Simulation summary

compound & method & remark & E_subst for As replacing Al, with μ(As) = E(AsH3, gas) − (3/2)E(H2, gas) and μ(Al) = E(solid Al) per atom [eV] \\
\hline
Al/Rh-terminated RhAl(110) with one Al atom 4.3 Å below the surface replaced by As & rev-vdW-DF2 & this method missed its lab check on pure metals & 1.77 \\